DFT (r2SCAN) gives CrCsN2 [Fd-3m] a saturation magnetisation μ_0M_s of 0.17 T and a Fermi-level spin polarization of 81 %.
r2SCAN+rVV10 gives BiY2 [Pnma] a saturation magnetisation μ_0M_s of 0.14 T and a Fermi-level spin polarization of 51 %.